Calculated properties

hexagonal La<sub>2</sub>O<sub>3</sub> (P-3m1), (V<sub>La</sub> + Al<sub>La</sub>) complex, charge -3, C1 but nearly Cs symmetry, local vibrational mode: the highest of 4 / r²SCAN (remark: its lab check passed, but had no case like this) / harm. freq.: 696 cm-1
NbP (I4<sub>1</sub>md), free-standing (100) slab, 0.67 nm thick,, 4 atomic layers thick, top surface covered by an ordered hydrogen overlayer at 2.6 atoms nm⁻², T = 300 K, current ∥ [001] / PBEsol + non-self-consistent spin-orbit coupling on rescaled r²SCAN geometries (remark: not checked against measurements) / ballistic conductance per unit width: 2.69 G₀/nm / ballistic conductance per unit cross-sectional area: 0.314 ×10¹⁵ S/m² / ballistic conductance per unit area relative to bulk: 12.6 / σ/σ<sub>bulk</sub> in the constant relaxation time approximation with τ = τ<sub>bulk</sub>: 12.6 / G<sub>bal</sub>/G<sub>bal</sub>,clean along the same crystal direction: 1.17
hcp Ru Σ7 (21-30)[0001] symmetrical tilt grain boundary with Sb impurity, Γ = 1/0.61 atoms/nm² / r²SCAN (remark: not checked against measurements; the host has moments that may be an artifact) / E<sub>seg</sub>^FS (substitutional site in bulk Ru → as-cleaved surface site, negative = bound): -2.49 eV
interfacial Ge dangling bond (Si₂Ge back-bonds) at SiO<sub>2</sub> on unstrained Si<sub>0.5</sub>Ge<sub>0.5</sub>(001), 0.9 Å into the Si0.5Ge0.5 from interface 1, total charge 0, reaction: Ge• + HCl → Ge-Cl + H / RPBE (remark: one path at one site in one model; an end point may not be fully relaxed; not checked against measurements) / reaction energy for infinitely separated reactants and products: 1.73 eV